First-principles data

formula  symmetry  system  functional  remark  result
Y,Ti-codoped polar orthorhombic (Pca2_1) ZrO2 with Y on 6.25% and Ti on 3.12% of the cation sites and compensating vacancies on 1.56% of the O sites  -  fully relaxed, single Zr29Y2TiO63 SQS  r2SCAN+rVV10  -  density 5.895 g/cm³; effective polar phonon frequency 290 cm-1
wurtzite cadmium monosulfide  P6_3mc, #186  cadmium-site hafnium (Hf_{Cd})  DD-RSH-CAM  a further charge may be stable  highest stable charge 2 e; lowest stable charge 0.00 e
ScPt2In  Fm-3m  r2SCAN structure  HSE06 + Boltzmann transport with a constant mean free path  not checked against measurements; the lattice has imaginary phonons at 295 K in one or more functionals  transverse orbital magnetoresistance Δρ/ρ (averaged over three axes, with field times mean free path at 100 T nm) 0.91 %; transverse orbital magnetoresistance Δρ/ρ (averaged over three axes, with field times mean free path at 1000 T nm) 28 %; longitudinal orbital magnetoresistance Δρ/ρ (averaged over three axes, with field times mean free path at 100 T nm) 0.31 %; longitudinal orbital magnetoresistance Δρ/ρ (averaged over three axes, with field times mean free path at 1000 T nm) 8.5 %
indium gallium zinc oxide (InGaZnO4)  P2/m, #10  gallium-site osmium (Os_{Ga}), Ga and Zn ordered in rows, charge +2, spin 1/2, about Cs symmetry, nucleus: In with 6 O at 2.13 to 2.26 Å, 3.68 Å from the atom with the most spin, mean of 2 alike  PBEsol on HSE06 geometries  the sign means little, as η is near 1  quadrupole coupling eQVzz/h of ¹¹⁵In 150 MHz
the gas-phase dissociative ionization e⁻ + TiEtCl → TiEt + Cl⁺ + 2 e⁻  -  -  PBE0-D3(BJ)//ωB97X-D3(BJ)  not checked against measurements  thermochemical threshold energy at 0 K 17.94 eV
H atom transfer from adsorbed SiH3F to the Si-terminated NiSi2(111) surface, leaving SiH2F*  -  -  rev-vdW-DF2  not checked against measurements  reaction energy (each species adsorbed separately) -0.67 eV
reaction 2 Ru(Me-amd)2(CO)2(g) + 4 SiHCl3(g) → Ru2Si3(s) + SiCl4(g) + 4 CH3NCCH2(g) + 4 HCN(g) + 4 CO(g) + 4 H2(g) + 8 HCl(g)  -  Me-amd: N,N'-dimethylacetamidinate  ωB97M(2) with measured sublimation enthalpies and rev-vdW-DF2's formation energy of the solid  the same calculation in ωB97M-V missed its lab check  reaction enthalpy at 298 K 17.91 eV
gas-phase ion-pair dissociation e⁻ + CBr3I → CBr3⁺ + I⁻ + e⁻  -  -  PBE0-D3(BJ)//ωB97X-D3(BJ)  not checked against measurements  thermochemical threshold energy at 0 K 6.42 eV